First-principles data

HSE run on Bi2O3 (P-421c) finished: high-frequency relative permittivity = 5.39, real part of the refractive index = 2.32, linear birefringence = 0.027, reflectance in the transparent region below the gap = 0.158, electronic contribution to the polarizability = 12.3 Å³ per formula unit; vs expt.: Bi2O3 (α (bismite), P21/c): refractive index = 2.42 (at 589 nm)
PBEsol+U run on monoclinic Ti4O3F9 (C2) (remark: has imaginary modes) finished: high-frequency relative permittivity = 4.18, real part of the refractive index = 2.04, linear birefringence = 0.663, reflectance in the transparent region below the gap = 0.118, electronic contribution to the polarizability = 27.9 Å³ per formula unit, largest ω_LO among the polar modes = 926 cm-1
r²SCAN run on tetragonal CuGaSnS4 (I-4) finished: high-frequency relative permittivity = 7.21, lattice contribution to the static dielectric constant = 2.74, real part of the refractive index = 2.68, linear birefringence = 0.079, reflectance in the transparent region below the gap = 0.209, electronic contribution to the polarizability = 24.8 Å³ per formula unit
HSE run on trigonal CaAl2Ge2O8 (P-3) finished: high-frequency relative permittivity = 2.62, real part of the refractive index = 1.62, linear birefringence = 0.002, reflectance in the transparent region below the gap = 0.056, electronic contribution to the polarizability = 14.9 Å³ per formula unit; vs expt.: CaAl2Ge2O8 (phase not stated): refractive index = 1.641 (at 589 nm, least principal value)